crystal  symmetry  system  method  remark  result
tavorite-type FeSO₄F  C2/c  Ni on the Fe site, substituted fraction x = 1/4  DD-RSH-CAM  not the ground state  calculated largest spacing between adjacent energy levels near the Fermi level 3.612 eV; calculated ε(lowest unoccupied) − ε(highest occupied) 2.584 eV; net magnetic moment of the simulation cell (spin only) 16 μ_B; largest atomic spin magnetic moment 4.451 μ_B
KSrBi  P4/nmm  -  PET-OMAD-S (machine-learned potential)  -  bulk modulus K 14 GPa
VMoS₂Te₂  Cm  -  TM  -  net magnetization 0.13 μB per atom
Ir2NiGe4  -  (001) film, about 11 Å thick (on the ordered crystal's own axes)  HSE06  -  work function 4.74 eV
ScAg2InO4  P-3m1  (10-10) surface, 14.0 Å film  HSE06  -  ionization potential 6.06 eV
HfRuFeGa  F-43m  neutral Fe vacancy, 32-atom cell, from the pure elements  PBEsol  -  formation energy E_f 0.69 eV
GeSi₃C₃Sn  P3m1  -  HSE06  doubtful: it includes the strain energy of another functional's geometry  formation enthalpy 0.41 eV/atom
La₅AuSn₂ (0 1 0) surface  Pbam  thickness t = 12.8 Å  r2SCAN  -  calculated VBM–CBM gap 0.00 eV
SiS2  P42/nmc  -  LDA  -  hole conductivity effective mass (directional harmonic mean) 0.892 mₑ
Li₅CuO₄  C2/m  -  TASK  -  calculated VBM–CBM gap 1.50 eV
HfCu2In  -  (110) film, about 9 Å thick, with Au for the outermost Cu  TM  -  electronic DOS in a window of about ±0.2 eV centered on the Fermi energy 0.580 states/eV per atom
Be₂CdZn₂Se₅  R3m  neutral Se interstitial, calculated in a cell of 40 atoms  r2SCAN  -  greatest distance moved by any host atom 1.015 angstrom
Ta₈Ru  I4/mmm  -  r2SCAN  -  average volume per atom 17.5 A^3/atom
Ta₂MoCo₈Ni  P3m1  neutral Co vacancy (next to 6 Co, 2 Mo, 1 Ni and 3 Ta), calculated in a cell of 36 atoms  PBEsol  -  mean outward relaxation of the nearest neighbours around the defect -0.047 angstrom; greatest distance moved by any host atom 0.222 angstrom
ordered W₀.₂₅Mo₀.₇₅S₀.₇₅Se₁.₂₅  Pm  -  r2SCAN+D3(BJ)  -  calculated largest spacing between adjacent energy levels near the Fermi level 0.887 eV; calculated ε(lowest unoccupied) − ε(highest occupied) 0.887 eV
ordered Ba₀.₇₅Ca₀.₂₅F₂  I4/mmm  neutral F vacancy, relative to the pure elements, supercell of 24 atoms  HSE06  doubtful: it includes the strain energy of another functional's geometry  formation energy E_f 6.63 eV